Task: estimate the DD-RSH-CAM result for a lanthanum dopant on a hafnium site in hafnon (HfO₄Si).
Answer: nearest-neighbour distance d_NN of La (neighbour: O), charge +1 2.23 Å, off-center displacement of La (charge state +1) 0.22 Å, nearest-neighbour distance d_NN of La (neighbour: O), charge 0 2.30 Å, off-center displacement of La (charge state 0) 0.01 Å, nearest-neighbour distance d_NN of La (neighbour: O), charge -1 2.30 Å and off-center displacement of La (charge state -1) 0.01 Å

Q: What does r²SCAN give for La on Mg's site in MgO (space group Fm-3m)?
A: The nearest-neighbour distance d_NN of La (neighbour: O), charge +1 is 2.28 Å and the off-center displacement of La (charge state +1) is 0.01 Å.

Q: What does HSE06 give for a lanthanum dopant on a silicon site in sinoite (N₂OSi₂) (remark: this charge state isn't settled)?
A: The nearest-neighbour distance d_NN of La (neighbour: O), charge -1 is 2.16 Å, the off-center displacement of La (charge state -1) is 0.89 Å, the nearest-neighbour distance d_NN of La (neighbour: O), charge -3 is 2.19 Å and the off-center displacement of La (charge state -3) is 0.84 Å.

Task: estimate the DD-RSH-CAM result for a lanthanum dopant on a gallium site in β-Ga₂O₃ (space group C2/m, #12) (4i Wyckoff site, 6 O neighbours, mean distance 2.00 Å) (remark: this charge state isn't settled).
Answer: nearest-neighbour distance d_NN of La (neighbour: O), charge +2 2.22 Å, off-center displacement of La (charge state +2) 0.48 Å, nearest-neighbour distance d_NN of La (neighbour: O), charge +1 2.26 Å, off-center displacement of La (charge state +1) 0.33 Å, nearest-neighbour distance d_NN of La (neighbour: O), charge 0 2.24 Å and off-center displacement of La (charge state 0) 0.28 Å

Task: estimate the DD-RSH-CAM result for a lanthanum dopant on a zirconium site in HfO₄Zr (space group P2₁, #4) (alloy with an ordered atomic arrangement).
Answer: nearest-neighbour distance d_NN of La (neighbour: O), charge +1 2.21 Å, off-center displacement of La (charge state +1) 0.24 Å, nearest-neighbour distance d_NN of La (neighbour: O), charge 0 2.30 Å, off-center displacement of La (charge state 0) 0.15 Å, nearest-neighbour distance d_NN of La (neighbour: O), charge -1 2.22 Å and off-center displacement of La (charge state -1) 0.13 Å

Task: estimate the HSE06 result for a lanthanum dopant on a lithium site in trigonal LiNbO₃.
Answer: nearest-neighbour distance d_NN of La (neighbour: O), charge +3 2.27 Å, off-center displacement of La (charge state +3) 0.55 Å, nearest-neighbour distance d_NN of La (neighbour: O), charge +2 2.27 Å, off-center displacement of La (charge state +2) 0.52 Å, nearest-neighbour distance d_NN of La (neighbour: O), charge +1 2.26 Å and off-center displacement of La (charge state +1) 0.57 Å